Relaxed structures from a DFT study of interstitial O near the interface of HfO2/SiO2 on Si0.75Ge0.25(001) strained to Si

They can include metastable forms and reference structures, such as a clean host or a free molecule. Learned potentials proposed many of the starting structures, and made any amorphous part.

A periodic cell (Ge22H4Hf33O131Si100, charge -2), relaxed in r2SCAN:
290
Lattice="10.8885 0 0 0 10.8885 0 1.0626 -0.3853 38.1647" pbc="T T T"
O 2.827 2.79 0.045
O 8.295 8.156 0.087
Si 4.034 3.886 0.218
Si 9.46 9.292 0.192
Si 1.585 1.77 0.329
Si 1.983 7.081 0.297
Si 4.048 9.409 0.258
Si 7.191 7.004 0.395
Si 7.488 1.825 0.488
Si 9.126 3.594 0.471
Ge 2.816 0.078 1.527
Si 0.226 8.164 1.487
Si 8.501 0.074 1.622
Si 5.66 2.8 1.596
Si 3.057 5.531 1.63
Ge 5.57 8.208 1.608
Ge 0.053 2.783 1.75
Ge 8.292 5.415 1.719
Si 4.276 1.404 2.922
Si 9.79 6.821 2.947
Ge 6.999 9.645 2.949
Ge 1.539 4.242 2.983
Si 1.501 9.549 2.954
Si 6.899 4.119 3.118
Si 4.321 6.835 3.095
Si 9.75 1.319 3.157
Ge 2.913 2.765 4.338
Si 2.892 8.227 4.349
Ge 8.381 8.193 4.323
Si 5.594 0.072 4.353
Si 8.326 2.736 4.405
Si 0.183 5.541 4.415
Si 0.239 -0.017 4.451
Si 5.633 5.501 4.495
Si 6.952 1.399 5.735
Si 9.713 4.125 5.747
Si 1.545 6.886 5.736
Si 4.263 9.582 5.742
Si 1.565 1.401 5.778
Si 4.238 4.134 5.764
Si 7.02 6.87 5.793
Si 9.717 9.549 5.752
Ge 8.332 0.034 7.114
Si 2.942 0.076 7.133
Ge 5.588 2.75 7.128
Si 11.077 2.771 7.13
Ge 2.884 5.511 7.138
Si 8.385 5.507 7.125
Si 5.633 8.23 7.136
Ge 11.044 8.18 7.149
Si 9.705 1.421 8.49
Si 1.523 4.136 8.529
Ge 6.97 4.18 8.5
Si 4.29 6.859 8.514
Ge 1.54 9.613 8.509
Si 6.978 9.568 8.537
Si 4.259 1.401 8.563
Si 9.696 6.813 8.561
Si 5.656 0.067 9.908
Si 11.008 0.057 9.867
Si 2.923 2.822 9.889
Ge 8.329 2.765 9.901
Si 5.596 5.508 9.915
Si 11.066 5.473 9.927
Ge 2.933 8.216 9.914
Si 8.325 8.186 9.895
Si 1.504 1.446 11.123
Si 6.974 1.418 11.331
Si 9.691 4.128 11.273
Si 4.279 4.157 11.344
Si 1.54 6.839 11.285
Si 6.938 6.862 11.269
Si 4.349 9.578 11.261
Si 9.648 9.583 11.256
Ge 2.939 0.148 12.463
Ge 11.04 2.7 12.59
Si 11.072 8.254 12.592
Si 8.222 -0.053 12.656
Si 2.9 5.529 12.688
Ge 8.325 5.517 12.661
Ge 5.672 8.252 12.748
Si 5.654 2.797 12.753
Si 1.636 9.617 13.826
Si 9.687 1.201 13.937
Si 4.234 1.393 14.037
Ge 1.407 4.239 13.977
Si 9.755 6.917 13.983
Si 4.189 6.912 14.125
Si 7.029 4.143 14.182
Ge 7.106 9.493 14.348
Si 0.512 0.188 15.239
Si 2.558 2.577 15.16
Si 8.697 2.791 15.269
Si 3.252 8.791 15.292
Si 5.044 10.443 15.28
Si 10.466 5.208 15.436
Si 5.803 5.814 15.424
O 10.085 3.584 15.627
O 1.512 1.411 15.666
O 6.815 7.029 15.874
Si 8.447 7.132 15.907
O 8.922 5.587 16.192
H 0.567 5.713 16.412
O 3.081 3.262 16.559
H 5.238 -0.031 16.706
O 8.13 2.122 16.665
O 11.191 10.284 16.684
O 2.458 8.665 16.779
O 5.152 5.36 16.863
O 8.896 7.936 17.282
Si 1.284 9.4 17.636
Si 7.917 2.703 18.146
Si 2.653 3.354 18.099
O 6.519 3.519 18.134
O 1.14 3.939 18.284
Si 5.358 4.631 18.266
O 11.239 8.347 18.444
O 10.248 5.95 18.529
Si 9.863 7.507 18.499
O 9.285 3.482 18.601
O 2.759 1.895 18.772
O 3.876 4.196 18.79
O 2.002 10.281 18.807
Si 10.596 4.424 18.889
O 7.587 1.502 19.173
O 5.965 5.57 19.461
Si 2.112 0.748 19.668
O 9.043 7.801 19.911
O 0.613 1.274 20.074
O 6.737 10.058 20.179
Si 7.612 0.53 20.437
O 10.803 4.458 20.494
O 9.195 0.198 20.688
O 2.966 0.539 21.033
Si 6.398 5.151 20.961
Si 10.468 0.992 21.253
O 7.841 4.491 21.261
Si 9.196 7.966 21.497
Hf 6.028 8.757 21.451
O 5.289 4.126 21.605
O 6.398 6.61 21.701
O 7.125 1.192 21.83
O 3.248 5.723 21.852
Hf 9.711 4.39 22.035
O 10.313 8.948 21.955
O 10.047 2.336 22.145
O 4.184 8.186 22.087
O 2.846 3.11 22.334
O 9.336 6.524 22.296
O 1.571 7.69 22.329
O 7.831 8.514 22.301
Si 3.891 4.326 22.355
O 11.194 0.263 22.515
Si 3.028 7.154 22.553
O 5.453 10.211 22.741
Hf 3.141 1.004 22.933
O 11.291 4.778 23.351
Hf 0.744 9.216 23.355
Hf 7.573 6.574 23.526
O 2.649 9.924 23.475
Hf 6.6 0.805 23.693
O 4.909 1.894 23.733
O 1.625 1.793 23.957
O 3.852 4.544 24.024
O 6.466 4.94 24.009
Hf 10.465 1.506 24.141
O 8.431 1.934 24.217
O 8.858 4.816 24.17
O 3.35 7.158 24.231
O 5.885 7.546 24.257
Hf 4.474 9.148 24.298
Hf 1.857 3.801 24.361
Hf 10.434 6 24.913
O 11.481 7.791 24.863
O 10.66 10.562 24.917
O 8.734 7.411 24.973
O 6.238 10.1 25.066
Hf 7.508 3.554 25.204
Hf 5.039 5.865 25.17
O 3.736 0.297 25.263
O 11.004 3.035 25.447
O 6.574 1.628 25.717
O 1.382 5.445 25.662
Hf 4.532 2.154 25.869
O 2.721 2.992 26.101
O 5.591 3.966 26.137
Hf 2.169 7.28 26.198
O 3.725 8.731 26.209
O 6.707 6.23 26.508
O 3.765 5.979 26.697
O 8.61 9.739 26.699
O 9.795 5.961 26.793
Hf 6.821 10.615 26.923
O 1.465 0.74 27.036
Hf 8.301 7.553 26.958
Hf 10.528 10.382 26.971
O 8.002 3.72 27.095
O 1.292 9.088 27.054
Hf 3.037 10.439 27.08
O 9.931 1.413 27.214
Hf 0.949 2.68 27.335
O 4.702 0.883 27.541
O 6.504 8.782 27.73
Hf 6.514 4.883 28.074
O 9.982 7.919 28.192
O 1.956 6.874 28.259
O 7.274 1.099 28.367
O 10.395 3.878 28.38
O 2.235 3.765 28.507
Hf 8.884 2.458 28.552
O 4.896 3.673 28.672
Hf 3.393 5.435 28.68
O 8.029 6.139 28.731
Hf 9.96 5.82 28.919
O 5.23 6.37 29.029
O 2.774 9.687 29.053
O 10.62 10.302 29.054
Hf 0.84 8.478 29.153
Hf 5.594 1.853 29.36
O 0.922 1.833 29.526
O 7.299 3.43 29.575
Hf 5.765 8.306 29.554
O 5.414 10.461 29.834
O 3.727 1.479 30.068
O 11.068 6.903 30.287
Hf 2.354 2.937 30.375
O 9.279 1.851 30.452
O 7.384 8.182 30.53
O 2.897 5.087 30.564
Hf 3.612 10.338 30.695
Hf 10.897 0.458 30.761
O 9.53 4.638 30.897
O 4.404 8.445 31.061
O 0.909 9.329 31.064
O 5.842 2.48 31.403
Hf 7.92 3.212 31.561
O 1.944 0.824 31.77
O 1.042 3.653 31.823
Si 10.564 4.472 32.118
Si 7.704 8.372 32.1
O 3.487 3.345 32.245
O 7.061 4.905 32.218
Hf 11.155 7.835 32.309
O 2.38 7.181 32.425
O 9.161 7.805 32.367
O 9.871 0.066 32.451
O 7.455 9.919 32.478
Hf 2.498 5.152 32.631
Si 4.825 2.572 32.676
O 7.788 1.671 32.788
O 11.222 5.778 32.79
O 6.487 7.561 32.909
O 3.207 9.807 32.871
O 4.259 1.084 33.045
Si 8.396 0.216 33.089
O 4.712 5.912 33.099
Hf 4.044 7.919 33.123
Si 2.744 0.446 33.159
O 9.729 3.559 33.209
Si 6.361 5.907 33.24
O 5.435 3.301 34
O 11.184 8.711 34.083
O 1.912 0.757 34.467
O 2.426 5.17 34.589
O 7.174 5.809 34.648
O 8.239 0.04 34.71
Si 9.956 3.413 34.875
O 3.401 7.582 34.974
O 11.487 2.864 35.188
O 8.758 2.488 35.401
O 9.622 4.898 35.402
O 9.243 7.453 35.373
O 3.467 2.533 35.457
Si 5.095 2.788 35.531
Si 10.739 8.129 35.516
Si 1.938 1.949 35.581
Si 8.475 6.045 35.61
Si 2.419 6.425 35.608
Si 7.778 1.22 35.716
O 6.166 1.547 35.66
O 11.798 6.958 35.864
O 10.8 9.212 36.749
O 5.431 3.795 36.764
O 1.84 1.268 37.039
O 2.821 5.858 37.073
O 7.856 5.979 37.102
O 8.103 0.763 37.214
H 5.754 9.592 37.206
H 10.678 3.631 37.309
O 3.995 7.925 37.94

A periodic cell (Ge22H4Hf33O131Si100, charge +1, net moment 1 μB), relaxed in r2SCAN:
290
Lattice="10.8885 0 0 0 10.8885 0 1.0626 -0.3853 38.1647" pbc="T T T"
O 2.818 2.8 0.101
O 8.286 8.174 0.14
Si 4.028 3.893 0.203
Si 9.458 9.301 0.174
Si 4.043 9.424 0.248
Si 1.571 1.78 0.315
Si 1.978 7.082 0.272
Si 7.187 7.008 0.378
Si 7.485 1.834 0.462
Si 9.123 3.608 0.457
Ge 2.806 0.086 1.534
Si 0.223 8.169 1.483
Si 8.497 0.089 1.618
Si 5.659 2.807 1.593
Si 3.051 5.54 1.629
Ge 5.562 8.214 1.607
Ge 8.284 5.417 1.723
Ge 10.925 2.791 1.754
Si 4.268 1.413 2.911
Si 9.782 6.828 2.933
Ge 6.988 9.657 2.93
Ge 1.528 4.251 2.967
Si 1.488 9.558 2.951
Si 6.886 4.129 3.117
Si 4.306 6.848 3.09
Si 9.734 1.333 3.16
Ge 2.901 2.775 4.339
Ge 8.368 8.204 4.321
Si 5.582 0.078 4.355
Si 8.312 2.753 4.415
Si 0.167 5.542 4.419
Si 2.878 8.239 4.354
Si 0.226 -0.007 4.453
Si 5.619 5.514 4.496
Si 6.937 1.406 5.729
Si 1.531 6.89 5.731
Si 4.247 9.593 5.744
Si 9.701 9.559 5.746
Si 1.551 1.412 5.777
Si 4.222 4.147 5.758
Si 9.696 4.139 5.758
Si 7.004 6.885 5.791
Ge 8.312 0.039 7.119
Si 2.924 0.087 7.143
Ge 5.571 2.758 7.128
Si 11.062 2.777 7.14
Ge 2.866 5.518 7.149
Si 8.372 5.532 7.139
Si 5.615 8.241 7.146
Ge 11.025 8.186 7.151
Si 9.688 1.418 8.489
Si 1.499 4.148 8.534
Ge 6.95 4.192 8.488
Si 4.271 6.867 8.519
Ge 1.52 9.614 8.506
Si 6.96 9.579 8.543
Si 4.242 1.416 8.564
Si 9.681 6.842 8.581
Si 10.982 0.045 9.883
Si 5.635 0.076 9.914
Si 2.9 2.836 9.892
Ge 8.319 2.788 9.891
Si 5.584 5.514 9.926
Si 11.052 5.492 9.941
Ge 2.898 8.216 9.93
Si 8.311 8.223 9.925
Si 1.492 1.434 11.104
Si 6.937 1.467 11.309
Si 4.251 4.175 11.343
Si 9.661 4.154 11.271
Si 1.5 6.861 11.321
Si 6.952 6.851 11.268
Si 4.312 9.591 11.252
Si 9.641 9.591 11.322
Ge 2.876 0.123 12.481
Ge 11.01 2.688 12.55
Si 8.295 0.133 12.666
Si 5.605 2.802 12.749
Ge 8.295 5.499 12.701
Si 2.915 5.583 12.704
Ge 5.609 8.192 12.705
Si 11.019 8.22 12.688
Ge 1.509 4.113 13.888
Si 1.577 9.623 13.872
Si 4.174 1.407 14.008
Si 9.721 1.343 14.063
Si 9.7 6.859 14.092
Ge 6.805 9.822 14.095
Si 6.946 4.137 14.173
Si 4.191 6.939 14.189
Si 2.564 2.533 15.231
Si 10.877 5.235 15.244
Si 0.483 0.18 15.335
Si 8.675 2.984 15.341
Si 3.201 8.804 15.344
O 7.999 9.313 15.351
Si 4.915 10.536 15.358
Si 5.827 5.817 15.461
O 1.49 1.408 15.742
O 9.767 4.133 15.801
O 6.981 6.915 15.793
Si 8.345 7.8 15.768
H 0.758 5.844 16.348
O 3.099 3.269 16.568
H 5.306 0.061 16.733
O 8.19 2.178 16.67
O 11.169 10.231 16.734
O 2.447 8.649 16.813
O 5.18 5.425 16.899
O 8.94 7.831 17.267
Si 1.265 9.348 17.711
Si 2.676 3.313 18.135
O 6.564 3.565 18.066
Si 7.913 2.675 18.193
O 1.149 3.876 18.265
Si 5.385 4.645 18.297
O 10.188 5.804 18.276
O 11.26 8.214 18.432
Si 9.881 7.371 18.487
O 2.788 1.831 18.739
O 9.311 3.369 18.678
O 3.905 4.166 18.784
O 1.971 10.245 18.849
Si 10.602 4.364 18.89
O 7.468 1.461 19.136
O 5.986 5.569 19.479
Si 2.127 0.728 19.707
O 9.08 7.62 19.89
O 0.641 1.292 20.076
O 6.746 10.012 20.158
Si 7.596 0.498 20.423
O 10.819 4.583 20.461
O 9.203 0.24 20.575
O 2.991 0.518 21.046
Si 6.429 5.155 20.989
Si 10.454 1.005 21.229
O 7.878 4.496 21.236
Si 9.242 7.931 21.471
Hf 6.048 8.755 21.493
O 5.323 4.118 21.605
O 6.431 6.617 21.706
O 7.146 1.152 21.822
O 3.284 5.711 21.836
O 10.388 8.929 21.799
Hf 9.743 4.404 22.042
O 10.056 2.362 22.099
O 4.194 8.18 22.052
O 2.889 3.092 22.326
O 9.38 6.528 22.326
O 1.589 7.663 22.312
O 7.893 8.516 22.268
Si 3.923 4.317 22.361
O 11.12 0.247 22.499
Si 3.05 7.142 22.538
O 5.441 10.228 22.747
Hf 3.182 0.995 22.962
O 11.322 4.77 23.334
Hf 0.743 9.198 23.308
Hf 7.605 6.59 23.541
O 2.635 9.911 23.459
Hf 6.618 0.803 23.708
O 4.941 1.91 23.747
O 1.63 1.777 23.917
O 3.871 4.547 24.021
O 6.495 4.955 23.998
Hf 10.471 1.495 24.133
O 8.886 4.809 24.149
O 8.441 1.935 24.192
O 3.376 7.16 24.215
O 5.906 7.568 24.231
Hf 4.474 9.149 24.299
Hf 1.877 3.789 24.355
O 11.498 7.785 24.831
Hf 10.457 5.995 24.91
O 10.667 10.554 24.9
O 8.76 7.416 24.977
O 6.246 10.106 25.065
O 3.741 0.302 25.227
Hf 7.527 3.557 25.196
Hf 5.06 5.873 25.16
O 11.026 3.028 25.431
O 1.405 5.438 25.648
O 6.604 1.626 25.721
Hf 4.565 2.158 25.886
O 2.743 2.973 26.081
O 5.61 3.967 26.112
Hf 2.182 7.278 26.183
O 3.737 8.735 26.198
O 6.723 6.229 26.494
O 3.783 5.983 26.683
O 8.622 9.732 26.695
O 9.816 5.955 26.786
Hf 6.842 10.606 26.929
O 1.471 0.736 27.017
Hf 8.317 7.549 26.963
O 1.3 9.081 27.036
Hf 10.54 10.38 26.957
O 8.016 3.718 27.086
Hf 3.039 10.439 27.067
O 9.939 1.412 27.2
Hf 0.956 2.676 27.327
O 4.705 0.86 27.524
O 6.51 8.777 27.725
Hf 6.527 4.88 28.065
O 1.964 6.865 28.242
O 9.993 7.91 28.19
O 7.28 1.092 28.367
O 10.407 3.87 28.375
Hf 8.894 2.453 28.545
O 2.253 3.754 28.493
O 4.915 3.64 28.633
Hf 3.399 5.431 28.663
O 8.043 6.134 28.721
Hf 9.975 5.814 28.915
O 5.24 6.354 29.021
O 2.786 9.682 29.029
O 10.634 10.297 29.041
Hf 0.853 8.475 29.14
Hf 5.607 1.844 29.366
O 0.933 1.827 29.515
O 7.309 3.427 29.57
Hf 5.773 8.295 29.551
O 5.415 10.448 29.827
O 3.738 1.473 30.068
O 11.083 6.904 30.285
O 9.287 1.846 30.448
Hf 2.362 2.932 30.367
O 7.392 8.178 30.526
O 2.909 5.082 30.551
Hf 10.906 0.454 30.749
Hf 3.611 10.329 30.68
O 9.54 4.636 30.895
O 4.405 8.435 31.055
O 0.936 9.33 31.05
O 5.857 2.469 31.404
Hf 7.933 3.209 31.553
O 1.953 0.828 31.768
O 1.055 3.656 31.818
Si 10.578 4.476 32.111
Si 7.713 8.375 32.095
O 3.5 3.347 32.238
O 7.072 4.897 32.225
Hf 11.164 7.835 32.287
O 9.884 0.057 32.445
O 2.39 7.183 32.425
O 9.171 7.81 32.371
O 7.461 9.92 32.477
Hf 2.511 5.155 32.612
Si 4.834 2.572 32.67
O 7.808 1.677 32.802
O 11.231 5.782 32.788
O 6.496 7.56 32.905
O 3.22 9.811 32.869
Si 8.409 0.214 33.08
O 4.266 1.095 33.069
O 4.718 5.912 33.098
Hf 4.055 7.923 33.109
Si 2.755 0.448 33.153
O 9.746 3.562 33.21
Si 6.367 5.908 33.231
O 5.439 3.307 34
O 11.203 8.702 34.082
O 1.922 0.76 34.468
O 2.424 5.163 34.585
O 8.255 0.037 34.709
O 7.177 5.813 34.651
Si 9.964 3.417 34.864
O 3.413 7.582 34.979
O 11.491 2.871 35.21
O 8.777 2.491 35.422
O 9.629 4.895 35.416
O 9.253 7.455 35.397
O 3.475 2.531 35.492
Si 5.101 2.787 35.517
Si 10.753 8.123 35.503
Si 1.942 1.953 35.568
Si 8.482 6.044 35.593
Si 2.427 6.425 35.586
Si 7.789 1.223 35.696
O 6.177 1.555 35.672
O 11.814 6.967 35.898
O 5.428 3.791 36.771
O 10.797 9.212 36.751
O 1.833 1.276 37.044
O 2.834 5.855 37.067
O 7.863 5.98 37.102
O 8.099 0.762 37.211
H 5.753 9.613 37.207
H 10.707 3.678 37.322
O 3.987 7.94 37.961

A periodic cell (Ge22H4Hf33O131Si100, charge -1, net moment 1 μB), relaxed in r2SCAN:
290
Lattice="10.8885 0 0 0 10.8885 0 1.0626 -0.3853 38.1647" pbc="T T T"
O 2.824 2.787 0.056
O 8.292 8.154 0.098
Si 4.032 3.882 0.217
Si 9.458 9.289 0.191
Si 1.581 1.766 0.326
Si 1.979 7.076 0.294
Si 4.045 9.405 0.252
Si 7.189 7 0.392
Si 7.487 1.821 0.484
Si 9.124 3.591 0.468
Ge 2.812 0.073 1.523
Si 0.224 8.159 1.484
Si 8.499 0.07 1.62
Si 5.659 2.795 1.593
Si 3.055 5.527 1.628
Ge 5.566 8.204 1.603
Ge 0.049 2.778 1.748
Ge 8.288 5.41 1.716
Si 4.273 1.398 2.916
Si 9.787 6.815 2.941
Si 1.499 9.545 2.95
Ge 6.994 9.639 2.941
Ge 1.536 4.237 2.977
Si 6.896 4.115 3.115
Si 4.317 6.832 3.09
Si 9.747 1.315 3.154
Si 5.591 0.066 4.345
Ge 2.909 2.76 4.329
Si 2.889 8.223 4.345
Ge 8.375 8.188 4.314
Si 0.237 -0.022 4.446
Si 8.323 2.732 4.402
Si 0.18 5.535 4.409
Si 5.629 5.498 4.49
Si 6.948 1.391 5.727
Si 9.711 4.12 5.741
Si 1.54 6.881 5.729
Si 9.71 9.544 5.741
Si 4.261 9.576 5.735
Si 1.563 1.397 5.772
Si 4.232 4.13 5.755
Si 7.017 6.864 5.787
Ge 8.329 0.029 7.106
Si 2.94 0.071 7.125
Ge 5.582 2.742 7.115
Si 11.075 2.766 7.124
Ge 2.877 5.504 7.13
Si 8.38 5.497 7.118
Si 5.63 8.225 7.129
Ge 11.034 8.173 7.136
Si 9.703 1.415 8.481
Si 1.52 4.13 8.525
Ge 6.965 4.164 8.49
Si 4.286 6.85 8.502
Ge 1.53 9.607 8.489
Si 6.978 9.563 8.529
Si 4.255 1.397 8.553
Si 9.693 6.805 8.552
Si 5.655 0.063 9.897
Si 11.011 0.055 9.855
Si 2.92 2.817 9.884
Ge 8.326 2.756 9.895
Si 5.59 5.492 9.902
Si 11.061 5.467 9.921
Ge 2.918 8.207 9.89
Si 8.323 8.178 9.886
Si 1.502 1.444 11.12
Si 6.936 6.842 11.249
Si 4.32 9.582 11.225
Si 9.662 9.568 11.238
Si 6.961 1.415 11.33
Si 4.276 4.148 11.34
Si 9.679 4.126 11.266
Si 1.538 6.835 11.274
Ge 2.935 0.146 12.461
Si 8.262 -0.042 12.634
Ge 11.026 2.693 12.581
Si 11.087 8.256 12.59
Si 2.895 5.531 12.68
Ge 8.315 5.511 12.665
Ge 5.614 8.208 12.686
Si 5.658 2.803 12.759
Si 1.641 9.621 13.834
Si 9.692 1.2 13.952
Si 4.235 1.397 14.026
Ge 1.399 4.23 13.957
Si 9.752 6.929 13.967
Si 4.179 6.905 14.13
Si 7.027 4.142 14.198
Ge 7.007 9.519 14.204
Si 2.547 2.578 15.183
Si 0.512 0.182 15.251
Si 8.69 2.781 15.283
Si 3.245 8.781 15.306
Si 5.038 10.443 15.301
Si 5.809 5.829 15.43
Si 10.444 5.201 15.461
O 10.086 3.578 15.62
O 1.506 1.411 15.679
O 6.829 7.059 15.834
Si 8.458 7.121 15.927
O 8.911 5.574 16.199
H 0.562 5.693 16.421
O 3.077 3.271 16.564
H 5.306 -0.034 16.711
O 8.145 2.108 16.679
O 11.188 10.273 16.686
O 2.454 8.663 16.787
O 5.163 5.406 16.874
O 8.905 7.933 17.285
Si 1.284 9.404 17.653
Si 2.659 3.364 18.114
O 6.53 3.541 18.089
Si 7.919 2.712 18.156
O 1.146 3.949 18.288
Si 5.371 4.649 18.268
O 10.252 5.952 18.521
Si 9.866 7.508 18.519
O 11.239 8.352 18.457
O 9.292 3.488 18.599
O 2.767 1.904 18.779
O 3.888 4.208 18.784
O 2.009 10.297 18.802
Si 10.601 4.429 18.905
O 7.56 1.529 19.191
O 5.984 5.573 19.465
Si 2.117 0.758 19.68
O 9.034 7.8 19.915
O 0.617 1.282 20.077
O 6.734 10.07 20.183
Si 7.606 0.544 20.448
O 10.808 4.471 20.502
O 9.194 0.219 20.672
O 2.97 0.54 21.039
Si 6.407 5.162 20.971
Si 10.466 1.003 21.255
O 7.849 4.498 21.262
Si 9.198 7.976 21.503
Hf 6.031 8.772 21.467
O 5.295 4.138 21.605
O 6.409 6.625 21.702
O 7.128 1.198 21.844
O 3.253 5.731 21.848
O 10.326 8.956 21.932
Hf 9.714 4.399 22.049
O 10.048 2.347 22.146
O 4.188 8.193 22.084
O 2.857 3.112 22.335
O 9.338 6.536 22.301
O 1.575 7.695 22.327
O 7.839 8.532 22.309
Si 3.896 4.334 22.357
O 11.185 0.268 22.516
Si 3.032 7.161 22.553
O 5.44 10.23 22.752
Hf 3.15 1.009 22.941
O 11.299 4.787 23.355
Hf 0.745 9.219 23.353
Hf 7.579 6.587 23.535
O 2.648 9.929 23.48
Hf 6.6 0.813 23.709
O 4.91 1.906 23.751
O 1.631 1.797 23.954
O 3.853 4.557 24.023
O 6.474 4.951 24.008
Hf 10.468 1.51 24.146
O 8.434 1.939 24.222
O 8.865 4.822 24.17
O 3.355 7.167 24.231
O 5.888 7.558 24.259
Hf 4.474 9.154 24.305
Hf 1.863 3.806 24.365
Hf 10.44 6.004 24.921
O 11.486 7.794 24.862
O 10.661 10.565 24.917
O 8.741 7.417 24.981
O 6.242 10.107 25.072
Hf 7.514 3.562 25.208
Hf 5.044 5.871 25.171
O 3.737 0.303 25.266
O 11.011 3.04 25.449
O 6.581 1.632 25.727
O 1.388 5.447 25.667
Hf 4.543 2.157 25.89
O 2.731 2.991 26.098
O 5.596 3.969 26.129
Hf 2.174 7.284 26.2
O 3.729 8.739 26.212
O 6.712 6.23 26.509
O 3.771 5.984 26.697
O 8.615 9.738 26.704
O 9.798 5.961 26.798
Hf 6.834 10.615 26.932
O 1.466 0.742 27.032
Hf 8.306 7.551 26.966
Hf 10.533 10.386 26.973
O 8.005 3.721 27.099
O 1.294 9.089 27.055
Hf 3.034 10.442 27.086
O 9.932 1.416 27.214
Hf 0.95 2.682 27.339
O 4.698 0.873 27.545
O 6.497 8.789 27.732
Hf 6.517 4.883 28.078
O 9.983 7.916 28.2
O 1.962 6.877 28.26
O 7.275 1.099 28.373
O 10.399 3.878 28.383
O 2.242 3.763 28.506
Hf 8.888 2.46 28.558
O 4.905 3.653 28.654
Hf 3.392 5.436 28.68
O 8.03 6.14 28.733
Hf 9.962 5.819 28.929
O 5.233 6.363 29.031
O 2.778 9.689 29.053
O 10.624 10.303 29.054
Hf 0.843 8.478 29.157
Hf 5.6 1.851 29.375
O 0.925 1.832 29.524
O 7.303 3.431 29.58
Hf 5.764 8.303 29.56
O 5.417 10.46 29.842
O 3.73 1.479 30.073
O 11.076 6.902 30.289
Hf 2.355 2.936 30.378
O 9.283 1.852 30.456
O 7.384 8.18 30.53
O 2.905 5.082 30.563
Hf 3.614 10.338 30.699
Hf 10.9 0.457 30.763
O 9.533 4.641 30.899
O 4.402 8.442 31.062
O 0.913 9.33 31.064
O 5.844 2.479 31.408
Hf 7.924 3.213 31.568
O 1.945 0.825 31.771
O 1.044 3.655 31.822
Si 10.566 4.474 32.119
Si 7.705 8.371 32.102
O 3.487 3.344 32.248
O 7.061 4.904 32.221
Hf 11.157 7.835 32.311
O 2.382 7.182 32.427
O 9.163 7.804 32.367
O 9.873 0.063 32.451
O 7.457 9.917 32.477
Hf 2.501 5.152 32.632
Si 4.825 2.571 32.681
O 7.791 1.67 32.791
O 11.224 5.78 32.794
O 6.487 7.56 32.91
O 3.207 9.807 32.872
O 4.26 1.083 33.049
Si 8.398 0.214 33.09
O 4.711 5.911 33.1
Hf 4.045 7.919 33.127
Si 2.744 0.446 33.161
O 9.729 3.559 33.208
Si 6.36 5.906 33.241
O 5.435 3.301 34.004
O 11.186 8.709 34.087
O 1.911 0.755 34.469
O 2.424 5.165 34.59
O 7.173 5.808 34.65
O 8.241 0.036 34.711
Si 9.955 3.412 34.874
O 3.4 7.578 34.978
O 11.486 2.864 35.191
O 8.76 2.485 35.404
O 9.621 4.895 35.405
O 9.243 7.452 35.377
O 3.468 2.529 35.464
Si 5.095 2.785 35.532
Si 10.739 8.126 35.517
Si 1.936 1.948 35.581
Si 8.474 6.043 35.608
Si 2.418 6.421 35.607
Si 7.779 1.218 35.714
O 6.166 1.545 35.663
O 11.798 6.957 35.87
O 5.429 3.791 36.768
O 10.798 9.209 36.752
O 1.836 1.267 37.041
O 2.819 5.851 37.074
O 7.855 5.976 37.103
O 8.102 0.759 37.214
H 5.75 9.589 37.202
H 10.682 3.633 37.311
O 3.99 7.922 37.942
